Simulation summary

According to r2SCAN, AlLi₂K₃F₉ (space group P3̄m1, trigonal) has a width of hyperbolic range of 0.59 eV and a mean interband ε2 from 800 to 2500 nm of 1.7.

At the r2SCAN level, Al₂Hf₃ (space group P4₂/mnm, tetragonal) shows a width of hyperbolic range of 0.00 eV and a mean interband ε2 from 800 to 2500 nm of 36.

According to r2SCAN, In₂Cu₄MnSc (space group P4/mmm, tetragonal) has a width of hyperbolic range of 0.00 eV and a mean interband ε2 from 800 to 2500 nm of 28.

According to r2SCAN, PdIrY₂C (space group P4/mmm, tetragonal) has a width of hyperbolic range of 0.00 eV and a mean interband ε2 from 800 to 2500 nm of 20.

At the r2SCAN level, Ga₂Ag₃Mg₃ (space group P6̄2m, hexagonal) shows a width of hyperbolic range of 0.00 eV and a mean interband ε2 from 800 to 2500 nm of 39.

According to r2SCAN, ZrNi4Ga2Al (space group R-3m) has a width of hyperbolic range of 0.00 eV and a mean interband ε2 from 800 to 2500 nm of 35.

At the r2SCAN level, CuNiHf (space group I4mm, tetragonal) shows a width of hyperbolic range of 0.00 eV and a mean interband ε2 from 800 to 2500 nm of 13.

According to r2SCAN, Sc4Ir2PdZn (space group R-3m) has a width of hyperbolic range of 0.00 eV and a mean interband ε2 from 800 to 2500 nm of 36.

At the r2SCAN level, plutonium monosulphide (PuS) (space group R3̄m, rhombohedral) shows a width of hyperbolic range of 0.00 eV and a mean interband ε2 from 800 to 2500 nm of 28.

At the r²SCAN+rVV10 level, Ag2PbPdBr8 (space group P2/m) shows a width of hyperbolic range of 0.00 eV and a mean interband ε2 from 800 to 2500 nm of 11.

At the r2SCAN level, trinickel silicide (Ni₃Si) (space group P6₃/mmc, hexagonal) shows a width of hyperbolic range of 0.00 eV and a mean interband ε2 from 800 to 2500 nm of 38.

At the r2SCAN level, Pt₇Sr₂BaB₂ (space group R3̄m, rhombohedral) shows a width of hyperbolic range of 0.00 eV and a mean interband ε2 from 800 to 2500 nm of 40.

At the r2SCAN level, PtMg₈ (space group I4/mmm, tetragonal) shows a width of hyperbolic range of 0.00 eV and a mean interband ε2 from 800 to 2500 nm of 54.

According to r2SCAN, Ga₃Cu₇La₂ (space group P2/m, monoclinic) has a width of hyperbolic range of 0.00 eV and a mean interband ε2 from 800 to 2500 nm of 42.

According to r2SCAN, Al₃Zn₄AuLa₂ (space group P4̄m2, tetragonal) has a width of hyperbolic range of 0.00 eV and a mean interband ε2 from 800 to 2500 nm of 31.

According to r2SCAN, Ga₅Ni₂Sr (space group Immm, orthorhombic) has a width of hyperbolic range of 0.00 eV and a mean interband ε2 from 800 to 2500 nm of 40.